Calculated properties

With r²SCAN + SOC, we obtain for p-type carriers in hexagonal diamond Si in P6₃/mmc, no. 194 (remark: The undoped crystal's own electrons and holes change the coefficient by 10 μV/K or more up to 10¹⁸ per cm³ at 600 K and up to 10¹⁹ at 900 K, and the second set's often at heavier doping and lower temperature too. Those values, of which some even have their sign reversed, hang on the gap, and on giving electrons and holes the same relaxation time. r2SCAN usually makes a gap too narrow. HSE06 gives these bands a gap of 0.95 eV) a Seebeck coefficient at 900 K and a carrier concentration of 1e+18 cm⁻³ of -51 μV/K, a Seebeck coefficient at 900 K and a carrier concentration of 1e+19 cm⁻³ of 316 μV/K, a Seebeck coefficient at 900 K and a carrier concentration of 1e+20 cm⁻³ of 199 μV/K and a Seebeck coefficient at 900 K and a carrier concentration of 1e+21 cm⁻³ of 74 μV/K.
Calculations on Nb2O5 in P212121 (at 600 K) with r2SCAN meta-GGA yield a phonon frequency below which 50% of the heat is carried of 53 cm^-1 and a phonon frequency below which 90% of the heat is carried of 240 cm^-1.
Calculations on CB electrons in monoclinic Pd₂GeO₆ in C2/m, no. 12 with HSE06 + SOC yield a Seebeck coefficient at 600 K and a carrier concentration of 1e+18 cm⁻³ of -615 μV/K, a Seebeck coefficient at 600 K and a carrier concentration of 1e+19 cm⁻³ of -418 μV/K, a Seebeck coefficient at 600 K and a carrier concentration of 1e+20 cm⁻³ of -233 μV/K and a Seebeck coefficient at 600 K and a carrier concentration of 1e+21 cm⁻³ of -115 μV/K.
Calculations on monoclinic lanthanum tantalum nitride LaTaN₃ in Cm, no. 8 with r2SCAN meta-GGA yield a frequency of the strongest IR mode of 296 cm^-1, a maximum IR mode intensity of 2698 km/mol, an infrared intensity sum of 9984 km/mol and a highest infrared-active longitudinal optical mode frequency of 869 cm^-1.
With r2SCAN meta-GGA, we obtain for gamma′-Fe4N in Pm-3m a scattering efficiency of the strongest Raman line of 0 ×10⁻⁹ per cm per sr and a sum of the scattering efficiencies of all Raman lines of 0 ×10⁻⁹ per cm per sr.
With r2SCAN meta-GGA, we obtain for tetragonal MgCu₂SiSe₄ in I4̄2m, no. 121 a Se c-axis RMS displacement at 298 K of 0.101 Å and a r.m.s. amplitude of thermal vibration of Se transverse to the c-axis at T = 298 K of 0.102 Å.
Calculations on beta-TcCl₃ with PBEsol+U yield a frequency of the strongest IR mode of 291 cm^-1, a maximum IR mode intensity of 174 km/mol, an infrared intensity sum of 407 km/mol and a highest infrared-active longitudinal optical mode frequency of 351 cm^-1.
With r²SCAN+rVV10, we obtain for orthorhombic GeTe₂F₁₂ in Pnnm, no. 58 (at 300 K) a cutoff frequency for 50% of the phonon heat transport in 100 nm grains of 34 cm^-1 and a cutoff frequency for 90% of the phonon heat transport in 100 nm grains of 365 cm^-1.
Calculations on tetragonal Y₄Si₂O₇S₃ in I4₁/amd, no. 141 with r2SCAN meta-GGA (remark: has imaginary modes; without LO-TO splitting) yield a maximum zone-center phonon frequency (no LO-TO splitting) of 1053 cm^-1.
With r2SCAN meta-GGA, we obtain for CaMg2AsP in P3m1 an ordinary refractive index of 2.694 and a refractive index for light polarized along the c axis of 2.745.
Calculations on CB electrons in triclinic Y₂SiO₇C in P1̄, no. 2 with r²SCAN + SOC yield a Seebeck coefficient at 600 K and a carrier concentration of 1e+18 cm⁻³ of -790 μV/K, a Seebeck coefficient at 600 K and a carrier concentration of 1e+19 cm⁻³ of -591 μV/K, a Seebeck coefficient at 600 K and a carrier concentration of 1e+20 cm⁻³ of -393 μV/K and a Seebeck coefficient at 600 K and a carrier concentration of 1e+21 cm⁻³ of -192 μV/K.
With r²SCAN+U and HSE06, we obtain for cubic Mn₄Be₃Si₃O₁₂Se in P4̄3n, no. 218 (remark: signs depend on the cell's orientation) an e14 component of the piezoelectric stress tensor of 0.19 C/m².